Formula, Symmetry, Theory, Remark, Result
TiNi6Cu, P4/mmm, r2SCAN meta-GGA, "metallic, and in good metals electrons carry most of the heat", B/G ratio 2.22; speed of longitudinal sound waves 6.18 km s⁻¹; transverse sound velocity 3.28 km s⁻¹; mean sound velocity vm 3.66 km s⁻¹; Debye temperature TD 489 K; theoretical minimum κL 1.4 W/mK
Sc6SiAs2Te3, C2/m, r2SCAN meta-GGA, -, interband contribution to ε2 at 0.5 eV 0.91; interband contribution to ε2 at 0.75 eV 1.2; interband contribution to ε2 at 1 eV 3.4; interband contribution to ε2 at 1.25 eV 8.3; interband contribution to ε2 at 1.5 eV 11; interband contribution to ε2 at 2 eV 11
SrBiBSe4, C2/m, r2SCAN+rVV10 shifted to the HSE06 gap, -, calculated optical absorption onset relative to Eg 0.54 eV; threshold energy for direct absorption of 10 per micrometer 2.56 eV; absorption coefficient at 589 nm from direct transitions 0.039 per μm; ideal solar cell efficiency for a 0.5 μm thick absorber with direct absorption only 12.7 %
SrBi2ZrO6, R3, r2SCAN shifted to the HSE06 gap, -, long-wavelength index of refraction 2.22; electronic contribution to the dielectric constant 4.92; n(589 nm) 2.30; zero-frequency electronic birefringence Δn(0) 0.055; refractive-index anisotropy at 589 nm 0.066; Abbe number (νd) 20
CaNi2Ga2, P4/nmm, r2SCAN meta-GGA, "metallic, and in good metals electrons carry most of the heat", B/G ratio 4.09; speed of longitudinal sound waves 4.63 km s⁻¹; transverse sound velocity 1.99 km s⁻¹; mean sound velocity vm 2.25 km s⁻¹; Debye temperature TD 263 K; theoretical minimum κL 0.74 W/mK
Sr3BiTe4, I4/mmm, r2SCAN+rVV10, -, "intraband plasma frequency 3.97 eV; root-mean-square Fermi velocity 13.7 ×10⁵ m/s; figure of merit ρ0λ 42.6 ×10⁻¹⁶ Ω m²; lowest Drude plasma frequency 0.17 eV; ωp,max 4.86 eV; ρλ product along the best axis 28.4 ×10⁻¹⁶ Ω m²"
Li2SbAsS4, Imma, r2SCAN meta-GGA, -, size of the As NMR quadrupolar coupling CQ 9.66 MHz; frequency of the uppermost As NQR line 5.09 MHz
C3H8N2S2, P21/c, r2SCAN+rVV10, -, minimum H–N interatomic distance 1.02 angstrom; minimum C–H interatomic distance 1.09 angstrom; minimum C–N interatomic distance 1.34 angstrom; minimum C–S interatomic distance 1.71 angstrom
Ni5Ir2Ga, Fmmm, r2SCAN meta-GGA, -, 3d-projected electron count per Ni site in the occupied bands 8.8; normalized first moment of the occupied Ni 3d projected density of states about EF -2.22 eV; 5d-projected electron count per Ir site in the occupied bands 8.0; normalized first moment of the occupied Ir 5d projected density of states about EF -3.57 eV; 4s-projected electron count per Ga site in the occupied bands 1.3; normalized first moment of the occupied Ga 4s projected density of states about EF -7.91 eV
oP10-FeB4, -, r2SCAN meta-GGA, -, Fe 3d projected DOS at the Fermi level (states/eV per Fe atom) 0.77; B 2p projected DOS at the Fermi level (states/eV per B atom) 0.15
CsMnI2Cl, P4/mmm, HSE06 hybrid DFT, -, magnitude of the largest Mn magnetic moment within atomic spheres 4.44 μB
RbTi2OSe2, P4/mmm, r2SCAN meta-GGA, -, formation enthalpy -1.95 eV per atom
Gd2H2I3Cl, P3m1, r2SCAN+rVV10, -, θCW -15 K
KGeAsSe3, P21/m, r2SCAN + SOC, -, "bandgap (r2SCAN, SOC included) 0.86 eV"
InAsSe3, Cmc21, r2SCAN+rVV10, elastically unstable, stiffness matrix element C11 107 GPa; stiffness matrix element C12 18.8 GPa; stiffness matrix element C13 37.0 GPa; stiffness matrix element C22 40.2 GPa; stiffness matrix element C23 10.5 GPa; stiffness matrix element C33 91.3 GPa
Na2BaThTe4, P2/m, r2SCAN+rVV10, -, valence-band separation Ev1 − Ev2 0.00 eV